First-principles data

SiF_ads → F_ads + Si_ads on the (111) surface of iridium by harmonic transition-state theory on rev-vdW-DF2 (remark: this method missed its lab check on barriers) => decadic logarithm of the forward rate coefficient in s⁻¹ at 200 °C -8.6, decadic logarithm of the forward rate coefficient in s⁻¹ at 300 °C -4.9, decadic logarithm of the forward rate coefficient in s⁻¹ at 400 °C -2.2, log10 kb (s⁻¹ per site, unit coverages) at 300 °C 12.0
gaseous Ta(O)H(OiPr)2, name: hydridodiisopropoxooxotantalum by r2SCAN-D4//ωB97X-D3(BJ) (remark: not checked against measurements) => vertical ionisation energy (VIE) 9.52 eV, first adiabatic ionization energy (cation relaxes to a rearranged structure) 7.26 eV
electron-attachment-induced fragmentation of vapor-phase ZrO₂ into ZrO⁻ and neutral O by B2GP-PLYP-D3(BJ)//ωB97X-D3(BJ) (remark: not checked against measurements) => 0 K thermochemical threshold energy 5.45 eV
polar orthorhombic (Pca21) HfO2 with Ti on 3.12% of the cation sites, stress-free, one quasi-random Hf31TiO64 cell, uniform polarization reversal with the polar and spacer layers swapping roles by DFT-LDA (remark: the same calculation in r2SCAN+rVV10 missed its lab check; real films switch at far lower fields) => Ec,int from the path's maximum slope, forward direction 20.8 MV/cm, intrinsic Ec from the steepest slope of the path (backward) 20.8 MV/cm
COH/γ-TiAl(110) (Al-terminated) by rev-vdW-DF2 (remark: this method missed its lab check) => formation energy E_f with respect to gaseous CH₄, H₂O and H₂ 1.50 eV
gas-phase reaction Ge(thd)2 → Ge(thd) + thd, thd: 2,2,6,6-tetramethyl-3,5-heptanedionato by a collision-limit estimate on ωB97M-V//PBE0-D3(BJ) (remark: not checked against measurements) => upper bound on log10(k∞/s⁻¹) at 200 °C -19.3, upper bound on log10(k∞/s⁻¹) at 300 °C -12.1, upper bound on log10(k∞/s⁻¹) at 400 °C -7.0
PtAl [P2₁3, no. 198], suspended 0.42 nm diameter [111]-oriented nanowire, periodic Al₄Pt₄ cell of 8 atoms, current parallel to the wire, at 300 K by PBEsol + non-self-consistent spin-orbit coupling on rescaled r2SCAN geometries (remark: not checked against measurements; partly reconstructed from the ideal cut) => G_ball (ΔEF = -0.2 eV) 0.829 G₀, G_ball (ΔEF = -0.1 eV) 0.0946 G₀, G_ball (ΔEF = +0.1 eV) 0.0305 G₀, G_ball (ΔEF = +0.2 eV) 0.508 G₀
Au atom dissolved interstitially in amorphous W₂C, atom relaxed after insertion at the largest voids, unweighted mean over sites by r2SCAN meta-GGA (remark: a learned potential made the glass) => net Bader charge on Au at the saddle point of the lowest-barrier jump -0.49 e, volume enclosed by the zero-flux surfaces around Au at the lowest-barrier hop's saddle point 17.8 Å³, m_Au at the transition state (TS) of the lowest-barrier hop 0.0 μB, shortest interatomic distance to Au at the saddle point of the minimum-barrier jump 2.22 angstrom